Formula  Space group  Case  Theory  Remark  Mean electron effective mass [m_e]
Sc2AlIn3N6  C2/m  -  DFT-r2SCAN  -  0.23
La3ScO6  R3  -  DFT-r2SCAN  -  0.97
Cd2Sc2InGaO8  No. 12  under biaxial strain of -3% in the (010) plane, other dimensions fixed  rev-vdW-DF2  -  0.26
Pb3ZrTi2O9  Pm  +3% shear strain between [100] and [010]  DFT-r2SCAN  doubtful  1.08